Simulation summary

α-cristobalite SiO2(101) with 4.9 single silanols per nm², etch step (*O)2(*S)SiF + H2O(g) → (*O)2SiF(OH) + *SH (H2O breaking the Si-S back bond; S in place of one of the site's O neighbours), 1.63 nm² cell by transition-state theory on HSE06-D3(BJ)//r2SCAN+rVV10 with a ωB97M-V cluster correction (remark: r2SCAN+rVV10 missed its lab check on barriers) => log10 of the rate of crossing the barrier in s⁻¹ (from the gas at 1 Torr, per free site, 25 °C) -17.9, log10 of the rate of crossing the barrier in s⁻¹ (from the gas at 1 Torr, per free site, 250 °C) -9.4, log10 of the rate of crossing the barrier in s⁻¹ (from the gas at 1 Torr, per free site, 600 °C) -4.7, log10 of the rate constant of crossing the barrier in s⁻¹ (from the adsorbed state, 25 °C) -16.2, log10 of the rate constant of crossing the barrier in s⁻¹ (from the adsorbed state, 250 °C) -4.0, log10 of the rate constant of crossing the barrier in s⁻¹ (from the adsorbed state, 600 °C) 2.5
chlorine-passivated Si(100)-2×1 surface with one chlorine atom on each dimer atom, etch step (*Si)2SiCl2 + HF(g) → (*Si)SiCl2F + *SiH (HF breaking the Si-Si back bond; once the site has reacted with 1 Cl2), supercell cross-section 1.18 nm² by transition-state theory on HSE06-D3(BJ)//r2SCAN+rVV10 (remark: r2SCAN+rVV10 missed its lab check on barriers; includes the strain of a crowded layer) => log10 of the rate of crossing the barrier in s⁻¹ (from the gas at 1 Torr, per free site, 25 °C) -15.8, log10 of the rate of crossing the barrier in s⁻¹ (from the gas at 1 Torr, per free site, 250 °C) -8.0, log10 of the rate of crossing the barrier in s⁻¹ (from the gas at 1 Torr, per free site, 600 °C) -3.7, log10 of the rate constant of crossing the barrier in s⁻¹ (from the adsorbed state, 25 °C) -8.9
Si₀.₅Ge₀.₅(100)-(2×1) with one H per dimer atom, etch step Cl2(g) → Cl (on a further Ge) + Cl (on a further Si), with the surface's Ge-Si parted (the first reaction of Cl2 near the Ge-Si dimer bond of (*Si)2(*SiH)GeH), initial bond lengths at one Ge site: Ge–H 1.54 Å, Ge–Si 2.40, 2.41, 2.44 Å, cell area 1.22 nm² by transition-state theory on r2SCAN+rVV10 (remark: this method missed its lab check on barriers; another bond may react more easily; one random arrangement of the alloy) => log10 of the rate of crossing the barrier in s⁻¹ (from the gas at 1 Torr, per free site, 25 °C) 0.6, log10 of the rate of crossing the barrier in s⁻¹ (from the gas at 1 Torr, per free site, 250 °C) 1.4, log10 of the rate of crossing the barrier in s⁻¹ (from the gas at 1 Torr, per free site, 600 °C) 2.0, log10 of the rate constant of crossing the barrier in s⁻¹ (from the adsorbed state, 25 °C) 6.6, log10 of the rate constant of crossing the barrier in s⁻¹ (from the adsorbed state, 250 °C) 8.9, log10 of the rate constant of crossing the barrier in s⁻¹ (from the adsorbed state, 600 °C) 10.1
β-Si₃N₄(0001) facet functionalized with F at 6.0/nm² and NH at 6.0/nm², ligand transfer F* + BCl3 → Cl* + BFCl2, which hands Cl to a top Si atom (originally bonded to 3 N and 1 F), 1.50 nm^2 surface supercell by transition-state theory on HSE06-D3(BJ)//r2SCAN+rVV10 (remark: r2SCAN+rVV10 missed its lab check on barriers) => log10 of the rate of crossing the barrier in s⁻¹ (from the gas at 1 Torr, per free site, 150 °C) -13.7, log10 of the rate of crossing the barrier in s⁻¹ (from the gas at 1 Torr, per free site, 250 °C) -10.9, log10 of the rate of crossing the barrier in s⁻¹ (from the gas at 1 Torr, per free site, 350 °C) -9.0, log10 of the rate constant of crossing the barrier in s⁻¹ (from the adsorbed state, 150 °C) -7.4, log10 of the rate constant of crossing the barrier in s⁻¹ (from the adsorbed state, 250 °C) -3.8, log10 of the rate constant of crossing the barrier in s⁻¹ (from the adsorbed state, 350 °C) -1.4
Cl-covered Ge(111), reaction GeH4(g) + Cl* → H* + GeH3Cl(g) (exchange with a surface group; the two bonds swap partners) at a surface Ge atom, 1.25 nm² cell by transition-state theory on HSE06-D3(BJ)//r2SCAN+rVV10 with a ωB97M-V cluster correction (remark: not checked against measurements) => log10 of the rate of crossing the barrier in s⁻¹ (from the gas at 1 Torr, per free site, 300 °C) -14.2, log10 of the rate of crossing the barrier in s⁻¹ (from the gas at 1 Torr, per free site, 400 °C) -11.7, log10 of the rate of crossing the barrier in s⁻¹ (from the gas at 1 Torr, per free site, 500 °C) -9.8, log10 of the rate constant of crossing the barrier in s⁻¹ (from the adsorbed state, 300 °C) -6.8
clean Cu(111), etch step HF(g) → F (on 3 Cu) + H (on 3 Cu) (HF breaking its H-F bond), 0.88 nm^2 surface supercell by transition-state theory on RPBE//r2SCAN+rVV10 (remark: not checked against measurements) => log10 of the rate of crossing the barrier in s⁻¹ (from the gas at 1 Torr, per free site, 25 °C) -13.1, log10 of the rate of crossing the barrier in s⁻¹ (from the gas at 1 Torr, per free site, 250 °C) -5.8, log10 of the rate of crossing the barrier in s⁻¹ (from the gas at 1 Torr, per free site, 600 °C) -1.8
bare (1̄11) surface of monoclinic ZrO₂, etch step CH2F2(g) → CH2F (on 1 O) + F (on 1 Zr) (CH2F2 breaking its C-F bond), supercell cross-section 1.33 nm² by transition-state theory on rev-vdW-DF2//r2SCAN+rVV10 (remark: not checked against measurements) => log10 of the rate of crossing the barrier in s⁻¹ (from the gas at 1 Torr, per free site, 25 °C) -9.8, log10 of the rate of crossing the barrier in s⁻¹ (from the gas at 1 Torr, per free site, 250 °C) -5.0, log10 of the rate of crossing the barrier in s⁻¹ (from the gas at 1 Torr, per free site, 600 °C) -2.2, log10 of the rate constant of crossing the barrier in s⁻¹ (from the adsorbed state, 25 °C) -8.4, log10 of the rate constant of crossing the barrier in s⁻¹ (from the adsorbed state, 250 °C) 0.7, log10 of the rate constant of crossing the barrier in s⁻¹ (from the adsorbed state, 600 °C) 5.6
clean Si(001)-2×1, with one C atom just under the site, reaction PH3(g) → PH2* + H* (dissociative adsorption) at the two atoms of one dimer (bare Si and bare Si), 2.36 nm² cell by transition-state theory on RPBE//r2SCAN+rVV10 (remark: r2SCAN+rVV10 missed its lab check on barriers) => log10 of the rate of crossing the barrier in s⁻¹ (from the gas at 1 Torr, per free site, 400 °C) 1.7, log10 of the rate of crossing the barrier in s⁻¹ (from the gas at 1 Torr, per free site, 600 °C) 1.8, log10 of the rate of crossing the barrier in s⁻¹ (from the gas at 1 Torr, per free site, 800 °C) 2.0, log10 of the rate of crossing the barrier in s⁻¹ (from the gas at 1 Torr, per free site, 1000 °C) 2.1